Sb in Si(001) at −4% strain under As at Δμ = −0.3 eV by r2SCAN -> surface energy γ 0.671 J/m², critical Δμ for surface clearing -0.971 eV, mean value of the surface stress 1.76 N/m, distance to the nearest phase transition 0.67 eV, E_seg -1.61 eV